First-principles data

crystal & symmetry & case & functional & phonon thermal conductivity along c at room temperature from Boltzmann transport calculations with the HSE06 hybrid functional [W/m-K] \\
\hline
Cd$_3$Ti$_2$O$_7$ & Cmc2$_1$, no. 36 & temperature: 300 & HSE06 & 2.51 \\